Computed values

formula	symmetry	system	method	calculated VBM–CBM gap [eV]	expt.
GeCrTe₃	R-3	atomically thin sheet, number of layers: 2	WC	0.47	bulk GeCrTe3 (R-3): band gap 0.6 eV (indirect, approximate)